Simulation summary

Compound; System; Functional; Remark; Thermochemical reaction threshold ΔE(0 K) [eV]
gas-phase dissociative electron attachment e⁻ + GeHEt → GeH + C2H5⁻; -; CCSD(T)//ωB97X-D3(BJ); not checked against measurements; 2.77
the gas-phase dissociative electron attachment e⁻ + TiCp(OH)2 → TiCp(OH) + OH⁻; -; PBE0-D3(BJ)//ωB97X-D3(BJ); not checked against measurements; 3.16
loss of Cl⁻ from TeCl4 on gas-phase electron attachment to leave neutral TeCl3; -; PBE0-D3(BJ)//ωB97X-D3(BJ); not checked against measurements; -1.05
dipolar dissociation (DD) channel e⁻ + AsH(NH2) → H⁻ + [As(NH2)]⁺ + e⁻ (gas phase); -; CCSD(T)//ωB97X-D3(BJ); not checked against measurements; 9.65
gas-phase ion-pair formation e⁻ + SiBr(NMe2) → Si(NMe2)⁺ + Br⁻ + e⁻; -; B2GP-PLYP-D3(BJ)//ωB97X-D3(BJ); not checked against measurements; 6.89
MnF2 + O⁺ + 2e⁻ channel in the electron ionization of gas-phase MnOF2; -; CCSD(T)//ωB97X-D3(BJ); "not checked against measurements; a large triples correction; spin-contaminated"; 16.13
gas-phase dissociative electron attachment e⁻ + InMe3(PH3) → InMe2(PH3) + CH3⁻; -; B2GP-PLYP-D3(BJ)//ωB97X-D3(BJ); not checked against measurements; 2.77
P⁺ + O + 2e⁻ channel of gas-phase PO electron ionization; -; r2SCAN-D4//ωB97X-D3(BJ); not checked against measurements; 16.70
the gas-phase dissociative ionization e⁻ + TaCl2Br3 → TaClBr3⁺ + Cl + 2 e⁻; -; B2GP-PLYP-D3(BJ)//ωB97X-D3(BJ); not checked against measurements; 10.45
the gas-phase dissociative ionization e⁻ + ZrCpH3 → ZrH3 + Cp⁺ + 2 e⁻; -; PBE0-D3(BJ)//ωB97X-D3(BJ); not checked against measurements; 12.87
loss of O⁻ from CO(OH)2 on gas-phase electron attachment to leave neutral C(OH)2; parent molecule: carbonic acid; B2GP-PLYP-D3(BJ)//ωB97X-D3(BJ); not checked against measurements; 5.32
gas-phase dissociative electron attachment e⁻ + PH2(OSiMe3) → PH2 + OSiMe3⁻; -; B2GP-PLYP-D3(BJ)//ωB97X-D3(BJ); not checked against measurements; 1.01
gas-phase ion-pair formation e⁻ + SiMe(OEt)3 → Si(OEt)3⁺ + CH3⁻ + e⁻; -; B2GP-PLYP-D3(BJ)//ωB97X-D3(BJ); not checked against measurements; 9.81
gas-phase dissociative electron attachment e⁻ + NbO(OMe)2 → NbO(OMe) + OCH3⁻; -; r2SCAN-D4//ωB97X-D3(BJ); not checked against measurements; 3.33
gas-phase dissociative electron attachment e⁻ + SiMe2(NMe2) → SiMe(NMe2) + CH3⁻; -; B2GP-PLYP-D3(BJ)//ωB97X-D3(BJ); not checked against measurements; 2.07
gas-phase dissociative electron attachment e⁻ + Y(EtCp)3 → Y(EtCp)2⁻ + EtCp; -; PBE0-D3(BJ)//ωB97X-D3(BJ); not checked against measurements; 3.54
gas-phase dissociative electron attachment e⁻ + Sn(OtBu)2 → Sn(OtBu)⁻ + OtBu; -; ωB97M-V//ωB97X-D3(BJ); not checked against measurements; 2.68
GeH(GeH3)⁺ formation from gas-phase GeH2(GeH3) (e⁻ + GeH2(GeH3) → GeH(GeH3)⁺ + H + 2e⁻); -; PBE0-D3(BJ)//ωB97X-D3(BJ); not checked against measurements; 10.61
gas-phase NH2⁺ formation via e⁻ + Sn(NH2)4 → Sn(NH2)3 + NH2⁺ + 2e⁻; -; CCSD(T)//ωB97X-D3(BJ); not checked against measurements; 14.33
Cl⁻/SiCl2(py) DEA channel (gas phase, SiCl(py) as the neutral fragment); py: pyridine; ωB97M-V//ωB97X-D3(BJ); not checked against measurements; 0.59
SbCl2⁺ formation from gas-phase SbHCl2 (e⁻ + SbHCl2 → SbCl2⁺ + H + 2e⁻); -; PBE0-D3(BJ)//ωB97X-D3(BJ); not checked against measurements; 10.82
the gas-phase dissociative electron attachment e⁻ + SiCl3(OMe) → SiCl2(OMe) + Cl⁻; -; PBE0-D3(BJ)//ωB97X-D3(BJ); not checked against measurements; 1.18
dissociative attachment of a free electron to WOCl2 (gas phase, products WCl2⁻ and O); -; PBE0-D3(BJ)//ωB97X-D3(BJ); "not checked against measurements; a ground state's spin is unsure"; 5.71
dipolar dissociation (DD) channel e⁻ + GeH2(CO) → H⁻ + [GeH(CO)]⁺ + e⁻ (gas phase); -; PBE0-D3(BJ)//ωB97X-D3(BJ); not checked against measurements; 9.91